Simulation summary

r²SCAN+rVV10 run on SrHgSiSe4 in Ama2 finished: E_f = -1.00 eV per atom